Formula  Space group  Method  Result  expt.
thorium(IV) selenite (Th(SeO3)2)  C2/c  DFT (r2SCAN)  magnetization M 0.0 μB per atom  -
Lu2SbSe3I3  Cm  rev-vdW-DF2  computed band gap 2.0 eV  -
FeSbO3  R3m  r²SCAN+U  computed Eg^dir 2.75 eV  -
LiCdI3  P3m1  r²SCAN+rVV10  magnetization M 0.0 μB per atom  -
manganous bromide (MnBr2)  P2/m  r²SCAN+rVV10  bipolar splitting 0.14 eV  -
Cs3Fe2Cl9  P63/mmc  r²SCAN+rVV10  ρ_calc 3.49 g cm⁻³; signed distance to the hull of all other phases (positive above) -32 meV per atom; cohesive energy 3.50 eV/atom  -
GdMg2Pd  Cmcm  DFT (PBE)  shear modulus G 27.1 GPa; Young's modulus of elasticity 70 GPa  -
KLuSe2  R-3m  DFT (r2SCAN)  E_f -2.0 eV/atom  -
tripotassium hexafluorocobaltate (K3CoF6)  C2/c  r²SCAN+U  energy cost of F2 loss 4.64 eV per molecule; mass of F2 liberated in step 1 per unit mass of starting material 6.5 %  -
PbPtS  P213  DFT (PBE)  magnetization M 0.0 μB per atom  -
Ac2S3  Pnma  r²SCAN+rVV10  ρ_calc 6.60 g cm⁻³; signed distance to the hull of all other phases (positive above) 9 meV per atom; cohesive energy 5.93 eV/atom  Ac2S3 (cubic Ce2S3 type, I-43d): density = 6.75 g/cm³ (X-ray density from lattice constants, X-ray diffraction)
RhTeCl  Pmmn  r²SCAN+D4  volume per atom 23 Å^3/atom  -
RbCr2AsTe2  P-6m2  r²SCAN+rVV10  ρ_calc 5.68 g cm⁻³; cohesive energy 3.35 eV/atom  -
Ag5Pb2O6  C2/m  DFT (r2SCAN)  ρ_calc 8.53 g cm⁻³; signed distance to the hull of all other phases (positive above) 98 meV per atom; cohesive energy 3.32 eV/atom; electronic density of states at the Fermi level N(EF) 0.22 per eV per atom  -
EuCo2As2  I4/mmm  DFT (r2SCAN)  E_f -0.7 eV/atom  -
TlAlSe2  I4/mcm  r²SCAN+rVV10  ρ_calc 6.25 g cm⁻³; cohesive energy 3.75 eV/atom  -